Within r²SCAN+rVV10, a shorted capacitor of polar (Pca21) Hf0.5Zr0.5O2 (001) between Mo(110) electrodes (8 cation planes thick, ordered alloy, bcc Mo strained to fit the film, abrupt single-domain model, polarization counted from cubic fluorite, with 1/2 N added for each outermost cation at its top interface, polarized away from the top interface, at the interface that the polarization points away from) (remark: not checked against measurements) is found to have a height of the film's outermost O atom relative to its last cation plane of 1.78 Å.